Calculated properties

| crystal | space group | system | functional | remark | result |
|---|---|---|---|---|---|
| diamond cubic Si | Fd-3m | Au on Si's site next to interstitial F, charge 0, spin 1, about Cs symmetry, nucleus: Si with 4 Si at 2.36 Å, 3.72 Å from the atom with the most spin, mean of 2 alike | HSE06 | the ground state is unsure; the isotropic part lacks core polarization | ²⁹Si HFC A_xx (principal value of smallest magnitude) -6.79 MHz; ²⁹Si principal hyperfine coupling constant (intermediate in magnitude) -7.05 MHz; ²⁹Si principal hyperfine coupling constant of largest magnitude -11.0 MHz |
| cubic InP | F-43m | tungsten interstitial (W_i) | r2SCAN+rVV10 with HSE06 band edges | a lower state may be missing; a further charge may be stable | lowest stable charge state 0.00 e |
| amorphous In-Ga-Zn-O (In:Ga:Zn = 3:1:1) | - | O atom (neighbours In at 2.14 Å (which has 6 O), In at 2.18 Å (5 O), In at 2.18 Å (6 O), In at 2.21 Å (5 O)), melt-quench model no. 1, without defects, 1 eV smearing, energy calibration from the experimental ZnO peak position | r2SCAN with a full core hole | not checked against measurements; a learned potential made the glass | σ_peak (O K-edge absorption, 1st of 3 peaks) 1.06 Mb; σ_peak (O K-edge, 2nd of 3 peaks) 0.75 Mb; peak absorption cross section σ_peak at the oxygen K edge (3rd peak out of 3) 0.37 Mb |
| (10-14) facet of NiCl2 | - | top Ni atom (originally bonded to 5 Cl) carrying 1 CH3CN, surface unit cell of 1.44 nm² | r2SCAN+rVV10 | - | Bader charge of the Ni atom 1.18 e; net Bader charge of all ligands 0.06 e; outward displacement of the Ni atom 0.24 Å; bond length from the Ni atom to its nearest bonded surface atom 2.36 Å; residual coordination number of the Ni atom to the surface 5 |
| bare Ni(111) | - | - | RPBE on r2SCAN+rVV10 geometries | - | vacuum work function 4.91 eV |
| gas-phase reaction ZrCp2Me2 + HF → ZrCpMe2F + CpH | - | - | transition-state theory on r2SCAN-D4//PBE0-D3(BJ) | not checked against measurements; the barrier from the reactants' complex may be much higher | log10 k_eff (s⁻¹) per molecule at 100 Pa co-reactant pressure and 200 °C -1.8; log10 k_eff (s⁻¹) per molecule at 100 Pa co-reactant pressure and 300 °C -0.9; log10 k_eff (s⁻¹) per molecule at 100 Pa co-reactant pressure and 400 °C -0.3 |
| HfZrO4 | Pc | vacancy of Hf next to a vacancy of O, polar orthorhombic phase, Hf and Zr in alternate (001) planes, charge -2, on the O site with 2 Hf at 2.04 to 2.13 Å and 1 Zr at 2.17 Å | r2SCAN | such values missed their lab check | initial-state O 1s core-level shift ΔE_B with respect to the perfect crystal for the atom at 2.2 Å from the defect centre -0.75 eV; initial-state O 1s core-level shift ΔE_B with respect to the perfect crystal for the atom at 2.5 Å from the defect centre -0.78 eV; initial-state O 1s core-level shift ΔE_B with respect to the perfect crystal for the atom at 2.7 Å from the defect centre -0.98 eV; initial-state O 1s core-level binding-energy shift relative to the perfect crystal (single atom 2.8 Å from the defect center, lower value of the 2 inequivalent sites at that distance) -0.85 eV; initial-state O 1s core-level shift (CLS, binding-energy scale) from pristine bulk for one atom in the shell 2.8 Å from the defect center, higher in value of the shell's 2 site classes -0.12 eV; initial-state O 1s core-level shift ΔE_B with respect to the perfect crystal for the atom at 3.0 Å from the defect centre -0.08 eV |
| amorphous phase of W65C35 | - | melted and then quenched | PBEsol | some light atoms bonded to each other; a learned potential made the glass | volumetric mass density 16.6 g/cm³ |
| dissociative attachment of a free electron to SF4 (gas phase, products SF3⁻ and F) | - | - | B2GP-PLYP-D3(BJ)//ωB97X-D3(BJ) | not checked against measurements | thermodynamic threshold energy at 0 K 0.97 eV |
| Al2Pt | Fm-3m | C1 fluorite lattice, fully relaxed shear along [100] on the (001) plane | RPBE | not checked against measurements; in r2SCAN an instability sets in before the peak | engineering shear strain γ_m corresponding to the stress maximum 9.6 % |
| surface reaction cyclo[CH(CH2CH3)CH2CH2CH2CH2](ads) → cyclo[C(CH2CH3)CH2CH2CH2CH2](ads) + H(ads) on Ru(10-11) | - | - | rev-vdW-DF2 | - | C-H separation at the saddle point for the dissociating bond 1.47 Å; absolute value of the transition-state imaginary frequency, frozen slab 745 1/cm; Q_ads^TS (Bader, net) -0.05 e; E_ZPE(TS) − E_ZPE(IS) -0.21 eV |
| amorphous In-Ga-Zn-O (In:Ga:Zn = 2:1:1) | - | In atom (bonded to 5 O; 3.88 Å from the defect) (the lower in coupling of 2 such) at an O vacancy holding one H (charge +1; as H on metal; the missing O was bonded to 1 In, 1 Ga and 2 Zn; nearest metals In at 1.9 Å, Zn at 2.0 Å, Zn at 2.1 Å, Ga at 2.2 Å and Ga at 3.6 Å) | LAK on r2SCAN geometries | such values missed their lab check, which had only other elements; a learned potential made the glass | ¹¹⁵In quadrupole coupling C_Q (eQV_zz/h) -281 MHz |
| amorphous indium gallium oxide with an atomic In:Ga ratio of 1:1 | - | O atom (bonded to 1 In and 2 Ga at 1.93 to 2.18 Å), undefected host, quenched structure no. 1 | LAK on r2SCAN geometries | such values missed their lab check; a learned potential made the glass | ¹⁷O quadrupole coupling C_Q (eQV_zz/h) 4.60 MHz |
| the (221)[1-10] symmetric tilt grain boundary in C11b MoSi2 | - | - | LAK + Landauer transport | the same calculation in r2SCAN missed its lab check on pure metals' clean boundaries; sensitive to the cell, as the crystal has few channels | specific resistance 27.4 fΩ m²; mean electron reflectance 74.4 %; Landauer–Büttiker conductance per unit area 0.02716 ×10¹⁵ S/m² |
| a 3-layer stack of α-In2Se3 (fourfold side down) in AbBcA BcCaB CaAbC stacking | - | sites lettered from the bottom, anions in capitals | LDA | not checked against measurements; rough, as the gap is nearly or fully closed | vertical distance between the adjacent surface atomic planes of layers 1 and 2, counted from the bottom 2.745 Å; vertical distance between the adjacent surface atomic planes of layers 2 and 3, counted from the bottom 2.741 Å |
| wurtzite GaN with Mg on 8.33% of the cation sites and Sn on 8.33% of the cation sites | - | stress-free, one quasi-random Ga40Mg4Sn4N48 cell | r2SCAN+rVV10 | not checked against measurements | electromechanical coupling factor kt² 2.7 % |